Calculated properties

A germanium substitutional on arsenic (Ge_As) in c-BAs was studied in HSE06 (remark: not checked against measurements), where its highest stable charge equals 0.00 e and its lowest stable charge equals -1 e.